Calculated properties

| Crystal | Case | Method | Increase in potential energy at t = 10.3 fs [eV] | Increase in potential energy at t = 22.3 fs [eV] | Increase in potential energy at t = 35.8 fs [eV] | Increase in potential energy at t = 55.3 fs [eV] | Increase in potential energy at t = 86.8 fs [eV] |
|---|---|---|---|---|---|---|---|
| (110) face of silicon with every top atom singly terminated by hydrogen and a subsequent HF loading of 0.8 nm⁻² | recoil ejection of SiHF from the surface, kick along the outward normal to the group SiHF as a whole, which has 2 Si-Si bonds to the surface and whose Si lies 1.45 Å below the highest atom, 1.25 nm² cell at 0 K, one trajectory after a recoil of 6.557 eV | r2SCAN molecular dynamics | 0.75 | 2.23 | 3.67 | 4.93 | 5.66 |